MnPtCu [P3m1, trigonal] by PET-OMat-S (machine-learned potential) (remark: not the ground state) -> formation energy -0.05 eV/atom
SnTaS2Se2 [P3m1, trigonal] by PBE+D3(BJ) -> formation energy -0.55 eV/atom
TiCrO2Br2 [Pmm2, orthorhombic] by rVV10 -> formation energy -1.97 eV/atom
HfFe3 [R-3m, rhombohedral] by DFT-LDA (remark: doubtful: it includes the strain energy of another functional's geometry) -> formation energy 0.01 eV/atom
CrTaC2 [P4/mmm, tetragonal] by revPBE -> formation energy -0.24 eV/atom
AuAgHg6 [R-3m] by DFT (r2SCAN) (remark: doubtful: it includes the strain energy of another functional's geometry) -> formation energy 0.09 eV/atom
K2TaNbO6 [P4/mmm, tetragonal] by optB88-vdW -> formation energy -3.06 eV/atom
ordered GaP0.5As0.5 [Ima2, orthorhombic] by DFT (PBEsol) -> formation energy -0.35 eV/atom
GeS [P6_3/mmc, hexagonal] by PET-MAD-S 1.6 (machine-learned potential) -> formation energy -0.12 eV/atom; vs experiment: GeS (orthorhombic, Pnma): formation enthalpy = -69 kJ/mol
SrCuHfO4 [I4mm] by AM05 -> formation energy -2.44 eV/atom
In3NSb2 [P3m1, trigonal] by PET-OMat-S (machine-learned potential) -> formation energy 0.24 eV/atom
Er2Ni4GaSi3 [P4mm, tetragonal] by DFT (PBE) -> formation energy -0.77 eV/atom